DFT results

1. amorphous In-Ga-Zn oxide (In:Ga:Zn = 2:2:1), O atom (bonded to 2 In and 1 Ga; 2.99 Å from the defect) at interstitial H (charge -1; as H on metal; nearest metals Ga at 1.8 Å, Zn at 1.9 Å, In at 2.0 Å, Ga at 3.3 Å and Zn at 3.7 Å): r2SCAN (remark: not checked against measurements; a learned potential made the glass; usually not the lowest form at this charge; without the cell's charged background, about 0.2 eV higher per unit of positive charge; with the core hole its sign may differ) ΔE_B(O 1s, initial state) with respect to the pristine-film O average -0.62 eV, initial-state O 1s core-level shift (CLS) from the same atom's binding energy in the pristine structure -0.10 eV
2. polar orthorhombic Hf0.5Zr0.5O2 (space group 29) with cation-site Ca at 3.12% and compensating O vacancies on 1.56% of the O sublattice, (001) film at -3% biaxial strain, one quasi-random Zr16Hf15CaO63 cell, uniform polarization reversal with oxygen crossing the cation planes, through Pbcm: LDA (remark: the same calculation in r2SCAN+rVV10 missed its lab check; real films switch at far lower fields) intrinsic switching field from the maximum slope of the energy path, forward 18.9 MV/cm, intrinsic switching field from the maximum slope of the energy path, backward 21.1 MV/cm
3. amorphous gallium zinc oxide with an atomic Ga:Zn ratio of 1:5, O atom (bonded to 4 Zn; 3.04 Å from the defect) at interstitial H (charge +1; as a hydroxyl; nearest metals Zn at 2.3 Å, Zn at 2.4 Å, Zn at 2.5 Å, Zn at 2.7 Å and Zn at 2.7 Å): LAK on r2SCAN geometries (remark: such values missed their lab check; a learned potential made the glass; includes a lasting rearrangement of the glass; the sign means little, as η is near 1) C_Q(¹⁷O) -2.12 MHz
4. gaseous CoBr(CO), name: bromo(carbonyl)cobalt: ωB97X-D3(BJ) Co Hirshfeld charge 0.28 e, Br Hirshfeld charge -0.33 e, Hirshfeld fragment charge of CO 0.04 e, Hirshfeld N_α − N_β for the Co atom 2.06, Hirshfeld N_α − N_β for the Br atom 0.01, Hirshfeld spin density on the CO ligand -0.07
5. single gas-phase pair of neutral Ar and Cd atoms, lowest electronic state found, relative to the separate atoms: scalar-relativistic CCSD(T) (remark: not checked against measurements; the basis may hold a barely bound electron too tightly) interaction energy at a separation of 0.45 Å 2100.1 eV
6. InGaZnO4 [P2/m], Pt on Ga's site, with its cations ordered, in its lowest form at each charge: HSE06 (remark: not checked against measurements) P_min (q = +1, E_F at VBM), lowest principal value of the elastic dipole tensor P_ij (P > 0 for expansion) 1.8 eV, middle of the three eigenvalues of the elastic dipole P, charge state q = +1, Fermi level pinned at the VBM, P > 0 for expansion 8.9 eV, largest principal value of the elastic dipole tensor in charge state +1 with the Fermi level at the VBM (positive for lattice expansion) 11.6 eV
7. AlHCl* → AlCl* + H* on the Al-terminated Al3Ti(110) surface: harmonic transition-state theory on optB88-vdW//rev-vdW-DF2 (remark: the same calculation in rev-vdW-DF2 missed its lab check on barriers) log10 of the forward rate constant in s⁻¹ at 200 °C 9.8, log10 of the forward rate constant in s⁻¹ at 300 °C 10.4, log10 of the forward rate constant in s⁻¹ at 400 °C 10.9, log10 of the site-normalized backward rate constant in s⁻¹ at unit coverages, 300 °C 11.0
8. 70° asymmetric boundary in hcp ruthenium where an (10 -6 -4 1) plane meets an (8 -6 -2 -9) plane: PBEsol + Landauer transport (remark: the same calculation in r2SCAN missed its lab check) areal resistance 0.763 fΩ m², average probability that an electron coming from the (10 -6 -4 1) grain is reflected 51.6 %, average probability that an electron coming from the (8 -6 -2 -9) grain is reflected 57.4 %, ballistic Landauer conductance per unit area 0.7146 ×10¹⁵ S/m²
9. bare W(110) slab, C atom (in C2H6Al; bonded to 3 H and Al, and to W of the surface) of the adsorbed product of the step AlMe3 → AlMe2* + Me*, coverage 0.88 per nm²: r2SCAN on r2SCAN+rVV10 geometries (remark: the product may have lower forms) ground-state partial charge on C from Bader analysis -0.73 e, q_Bader(C) with the core hole (hole charge included) -1.39 e, number of electrons gained by the adsorbate on core-hole formation from Bader analysis, which overestimates the charge transfer 0.61
10. tetragonal P42/nmc HfO2 with Gd substituting 6.25% of the cation sites and charge-compensating vacancies on 1.56% of the O sites, clamped to the polar phase's (111) plane at -3% biaxial strain, in its own lowest orientation, one quasi-random Hf30Gd2O63 cell: r2SCAN (remark: not checked against measurements; the tetragonal cell is distorted, and is tetragonal only on average) shortest cell edge in the pseudocubic setting 5.127 Å, middle pseudocubic lattice parameter 5.149 Å, largest pseudocubic lattice parameter 5.286 Å
11. theta-Al2O3, F(O) center, charge 0, spin 1/2, on the O site with 3 Al at a mean 1.79 Å, about Cs symmetry, nucleus: F with 3 Al at 1.81 to 1.98 Å, part of the defect, 1.97 Å from the atom with the most spin: HSE06 (remark: this charge is never the stable one; in a test radical the isotropic part was over 25% off the all-electron value) smallest-magnitude ¹⁹F HFC tensor principal component 1612 MHz, middle-magnitude ¹⁹F HFC tensor principal component 1615 MHz, largest-magnitude principal value of the ¹⁹F hyperfine tensor 1955 MHz, core-polarization contribution to the isotropic ¹⁹F hyperfine constant -44.1 MHz
12. biaxially strained Cl-covered Si(001)-(2×1), ε = −1.5%, reaction SiCl2(g) + Cl* → SiCl3* (insertion in a surface bond) at a surface Si atom, 2.29 nm² cell: ωB97M-V//r2SCAN+rVV10 (remark: not checked against measurements) energy of adsorption before reaction, with negative values for bound states -0.32 eV, product energy referenced to the separated reactants -1.39 eV
13. amorphous indium zinc oxide with an atomic In:Zn ratio of 1:3, O atom (of a hydroxyl; neighbours Zn at 1.98 Å (which has 3 O), In at 2.18 Å (5 O), Zn at 2.21 Å (5 O); H at 1.012 Å; 1.01 Å from the defect) at an O vacancy holding two H (charge +2; as one H on metal and a hydroxyl; the missing O was bonded to 1 In and 3 Zn; nearest metals Zn at 1.9 Å, Zn at 1.9 Å, In at 2.4 Å, Zn at 2.5 Å and Zn at 3.0 Å): LAK ΔSCF on r2SCAN geometries (remark: a learned potential made the glass; without the cell's charged background, about 0.2 eV higher per unit of positive charge) ΔBE(O 1s) relative to the O mean in the defect-free film 1.45 eV
14. near-interface oxygen vacancy in a-Al2O3/a-InGaZn4O7, 0.4 Å into the amorphous Al2O3 from interface 2: r2SCAN (remark: one site in one model; one charge is only metastable; the same calculation in HSE06 missed its lab check) +1/0 trap level above the valence band edge of amorphous InGaZn4O7 1.38 eV
15. Mo(110), with half a layer of O in threefold hollows (2×1), reaction Ti(NMe2)4 → Ti(NMe2)3* + NMe2* (dissociative adsorption), 1.12 nm² cell: r2SCAN+rVV10 TS bond length of the Ti–N bond that is cleaved 2.29 Å, lower bound on the imaginary frequency of the transition state 38 1/cm
16. SiO2 (amorphous, dried, strained and exposed Si, free OH: 1.4/nm²), C atom (bonded to 2 H and 2 C; the higher in binding energy of 2 such) of intact adsorbed BuSH, coverage 0.69 per nm²: r2SCAN ΔSCF on r2SCAN+rVV10 geometries (remark: not checked against measurements; one small patch, and a learned potential made the glass; the surface is metastable, as it has a lower form) core-level C 1s binding-energy shift (relative to C bonded to 2 H and 2 C in gaseous BuSH, 1.52 and 1.53 Å from its heavy neighbours) 0.56 eV, initial-state part of the C 1s shift (relative to C bonded to 2 H and 2 C in gaseous BuSH, 1.52 and 1.53 Å from its heavy neighbours) 1.33 eV, final-state (screening) part of the C 1s shift (relative to C bonded to 2 H and 2 C in gaseous BuSH, 1.52 and 1.53 Å from its heavy neighbours) -0.77 eV
17. an O vacancy holding two H in amorphous In-Zn oxide (In:Zn = 1:5), mean over sites: HSE06 (relaxed in HSE06) + transition-state theory with r2SCAN prefactors (remark: a learned potential made the glass; not checked against measurements; a larger cell would probably lower r2SCAN's barrier at most sites) log10 of the per-second rate, lowest barrier, for 2 M–H → M–H + hydroxyl at charge 0 and 100 °C -0.9, log10 of the per-second rate, lowest barrier, for 2 M–H → M–H + hydroxyl at charge 0 and 250 °C 3.2, log10 of the per-second rate, lowest barrier, for 2 M–H → M–H + hydroxyl at charge 0 and 400 °C 5.5
18. Pca21-phase ZrO2 doped with 6.25% Gd and 3.12% Ce (cation-site basis) and containing 1.56% compensating O vacancies (O-site basis), stress-free, one quasi-random Zr29Gd2CeO63 cell, uniform polarization reversal with oxygen crossing the cation planes, through Pbcm: HSE06 on r2SCAN+rVV10 geometries (remark: 4f levels left out) theoretical band-gap energy (at the transition state) 3.5 eV
19. hydroxylated m-HfO2(-111) with terminal and bridging OH coverages of 2.3 and 2.3 nm⁻², F atom (bonded to S, and to Hf of the surface) of intact adsorbed SF6, coverage 0.76 per nm²: HSE06 ΔSCF on r2SCAN+rVV10 geometries (remark: its lab check passed, but had no case like this; less sure, as electrons probably drifted into a level that the hole pulls down) F 1s binding energy (referenced to the vacuum level of the adsorbate-free surface, calibrated to one measured line) 693.87 eV
20. a-InGaZnO (In:Ga:Zn = 1:3:2), Ga atom (bonded to 5 O; 3.98 Å from the defect) at interstitial H (charge -1; as H on metal; nearest metals Zn at 1.8 Å, In at 1.8 Å, Ga at 2.6 Å, Zn at 2.9 Å and Zn at 3.0 Å): HSE06 on r2SCAN geometries (remark: such values missed their lab check; a learned potential made the glass; usually not the lowest form at this charge) nuclear quadrupole coupling constant C_Q of ⁷¹Ga -15.2 MHz
21. gas-phase dissociative ionization e⁻ + WOCl4(NHMe2) → WCl4(NHMe2) + O⁺ + 2 e⁻: ωB97M-V//ωB97X-D3(BJ) (remark: not checked against measurements) thermochemical threshold at 0 K 19.27 eV
22. gas-phase bond fission of TaOCl yielding TaCl + O: B2GP-PLYP-D3(BJ)//ωB97X-D3(BJ) (remark: not checked against measurements; a ground state's spin is unsure; lacks the spin-orbit correction; spin-contaminated) bond dissociation energy at 0 K 8.41 eV
23. a-InGaZnO (In:Ga:Zn = 4:2:3), Zn atom (bonded to 3 O; 3.50 Å from the defect) at an O vacancy holding one H (charge +1; as H on metal; the missing O was bonded to 2 In and 2 Zn; nearest metals Zn at 1.8 Å, Zn at 1.9 Å, In at 2.0 Å, In at 2.6 Å and In at 3.7 Å): r2SCAN (remark: such values missed their lab check; a learned potential made the glass) ⁶⁷Zn C_Q 47.9 MHz, electric field gradient asymmetry parameter 0.34
24. acid dissociation [W(OH)4(H2O)2] ⇌ [W(OH)5(H2O)]⁻ + H⁺ in water: ωB97M-V/SMD//B3LYP-D4 with 12 explicit outer waters (remark: this method missed its lab check; the method's mean absolute error on like measurements is 1.6 log units) ionisation constant pKa at 25 °C 7.7, ΔG°_rxn(25 °C) 43.7 kJ mol⁻¹
25. Pca2₁ HfO2 with 6.25% Si on the cation sites, (111) film at 0% biaxial strain, one quasi-random Hf30Si2O64 cell, single domain, axis 1 the long one and 3 along the polarization as counted from fluorite: PBEsol (remark: not checked against measurements) elastic stiffness C44 83 GPa, elastic stiffness C55 49 GPa, elastic stiffness C66 99 GPa
26. Al(N(CH3)2)Br2 on the Al-terminated γ-TiAl(110) surface: r2SCAN+rVV10//rev-vdW-DF2 (remark: the same calculation in rev-vdW-DF2 missed its lab check; the slab's lower magnetic state isn't used) adsorption energy E_ads (negative = bound) -2.67 eV, ΔE_form, energy zero set by solid Al and HBr, CH4, NH3 and H2 gases -3.05 eV
27. wurtzite ZnO with Mg on 16.7% of the cation sites, (0001) film at +3% biaxial strain, one quasi-random Zn40Mg8O48 cell: LDA (remark: the same calculation in r2SCAN+rVV10 missed its lab check) high-frequency dielectric constant perpendicular to the c axis 4.49, ε_∞,∥ 4.51
28. lone copper adatom on monolayer MoS2: rev-vdW-DF2 (remark: the same calculation in r2SCAN+rVV10 missed its lab check on barriers) hopping barrier along the easiest diffusion direction 0.222 eV
29. Gd,Ge-codoped m-Hf0.5Zr0.5O2 (P21/c), 12.5% Gd and 6.25% Ge per cation site, compensating V_O on 3.12% of O sites, stress-free, one quasi-random Hf13Zr13Gd4Ge2O62 cell: HSE06 on r2SCAN+rVV10 geometries (remark: not checked against measurements; 4f levels left out) highest occupied level relative to that of the polar Pca2_1 phase, aligned at the anions 0.14 eV, conduction-band-minimum shift from the polar Pca21 phase's value, anion-aligned 0.08 eV
30. the reaction CH3O* → CH3* + O* on Si-terminated tetragonal WSi2(112): rev-vdW-DF2 (remark: this method missed its lab check; the surface itself rearranges) transition-state energy relative to the adsorbed reactant 2.00 eV
31. the reaction (CH3)3CN* → CH3C(CH2)(CH3)N* + H* on Mo/Si-terminated tetragonal MoSi2(110): harmonic transition-state theory on RPBE//rev-vdW-DF2 log10 of the forward rate constant in s⁻¹ at 200 °C 0.1, log10 of the forward rate constant in s⁻¹ at 300 °C 2.3, log10 of the forward rate constant in s⁻¹ at 400 °C 3.7, log10 of the site-normalized backward rate constant in s⁻¹ at unit coverages, 300 °C 7.2
32. amorphous Ta2O5 with a surface OH density of 4.7 nm⁻², band of the torsion of OH bonded to Ta (mixed with the Ta-O stretch of OH bonded to Ta; one mode per cell), 1.3 nm² cell: rev-vdW-DF2 (remark: not checked against measurements; one small patch, and a learned potential made the glass) integrated IR absorption intensity per cell, polarised along the surface normal 34 km/mol